Computed values

Q: What does DFT-r2SCAN give for P on the Si site at the Pnma NiSi(010)/Ta-terminated WC-type TaN(0001) coincidence interface (one solute per 1.42 nm² of interface, lattice-matched at 5:19 surface cells with a 7.4° twist, mismatch strain of 3.5% and -3% taken up by TaN) (remark: not checked against measurements; an idealized interface, with no sites tried inside the TaN; the host has moments that may be an artifact; the conductor would break within itself first)?
A: The segregation energy at the TaN fracture surface relative to substitutional solute in bulk NiSi (negative if favourable) is -1.08 eV.